First-principles data

[r²SCAN+D3(BJ)-ATM+SOC] SbNbS4 in P2/m, sheet, 1 layer (remark: doubtful: it includes the strain energy of another functional's geometry): ΔE_f = -0.7 eV per atom
[MACE-MPA-0 (machine-learned potential)] In2GaPAs2 in Imm2: ΔE_f = -0.3 eV per atom
[optB86b-vdW] ScAlN2 in Cm (remark: doubtful: it includes the strain energy of another functional's geometry): ΔE_f = -1.7 eV per atom
[PET-OMat-S (machine-learned potential)] InSn in C2/m: ΔE_f = 0.0 eV per atom
[rev-vdW-DF2] hexagonal Na3Sb in P63/mmc (remark: doubtful: it includes the strain energy of another functional's geometry): ΔE_f = -0.5 eV per atom [experiment: formation enthalpy = -47.2 kcal/mol (Na3Bi type, 298 K)]
[PBEsol+D3(BJ)] MgCdIn4O8 in F-43m, No. 216: ΔE_f = -1.8 eV per atom
[PBEsol] InAsCrO6 in P312: ΔE_f = -1.4 eV per atom
[SevenNet-l3i5 (machine-learned potential)] AlGa2Nb3N8 in Pm, No. 6: ΔE_f = -0.7 eV per atom
[SevenNet-0 (machine-learned potential)] HfTaRu2O8 in C2/m, No. 12: ΔE_f = -2.1 eV per atom
[LDA] E-phase TiNiSi: ΔE_f = -0.9 eV per atom
[PET-OMAD-S (machine-learned potential)] BiSbSeTe2 in C2/m (remark: doubtful: it includes the strain energy of another functional's geometry): ΔE_f = -0.2 eV per atom
[PBEsol] NiMg in Pm-3m, No. 221: ΔE_f = -0.1 eV per atom
[PET-OMat-S (machine-learned potential)] Mg3As2 in Pn-3m: ΔE_f = -0.5 eV per atom [experiment: Mg3As2 (phase not stated): formation enthalpy = -371.5 kJ/mol (298 K)]
[r2SCAN] Sn2PtS4Se2 in P3m1 (remark: doubtful: it includes the strain energy of another functional's geometry): ΔE_f = -0.4 eV per atom
[r²SCAN+D3(BJ)-ATM] WSSe in Pm, No. 6: ΔE_f = -0.8 eV per atom
[SevenNet-l3i5 (machine-learned potential)] NiPdPt4Ge3 in Pm, No. 6: ΔE_f = -0.4 eV per atom
[PET-OMat-S (machine-learned potential)] RuCoPt3Al5 in Amm2, No. 38: ΔE_f = -0.9 eV per atom
[PET-OMat-S (machine-learned potential)] YCI in C2/m, No. 12, sheet, 1L nanosheet (remark: doubtful: it includes the strain energy of another functional's geometry): ΔE_f = -1.0 eV per atom
[PET-MAD-S 1.6 (machine-learned potential)] YPd2Sb2 in P4/nmm: ΔE_f = -0.8 eV per atom
[PBE] 1T-IrTe2: ΔE_f = -0.3 eV per atom
[PBE] Hf6W6Bi3Sb in R3, No. 146: ΔE_f = 0.3 eV per atom
[PBEsol] Si5GeN8 in Pm: ΔE_f = -1.1 eV per atom
[PBEsol] ThCr2Si2-type LaIr2Si2 (remark: doubtful: it includes the strain energy of another functional's geometry): ΔE_f = -1.1 eV per atom
[PET-OMAD-S (machine-learned potential)] Tl2ZnICl3 in P21, No. 4: ΔE_f = -1.0 eV per atom
[MACE-MPA-0 (machine-learned potential)] ThCr2Si2-type BaRh2As2: ΔE_f = -0.8 eV per atom
[PBE] HfZrTi6N8 in P2/m, No. 10: ΔE_f = -1.7 eV per atom
[PBE] Ca6Ge2SO in Fm-3m, No. 225: ΔE_f = -1.3 eV per atom
[LDA] CaC2-II (remark: doubtful: it includes the strain energy of another functional's geometry): ΔE_f = 0.2 eV per atom [experiment: CaC2 (I4/mmm): formation enthalpy = -62.7 kJ/mol (298 K)]
[LDA] Rb2TeBr3Cl3 in Fmm2, No. 42: ΔE_f = -1.4 eV per atom
[r2SCAN] La2HfZrO7 in Imma, No. 74: ΔE_f = -3.8 eV per atom
[PBE] CdZnV2O7 in C2, No. 5: ΔE_f = -2.0 eV per atom
[PBEsol] Na4ScNbN4 in P2/m, No. 10: ΔE_f = -0.6 eV per atom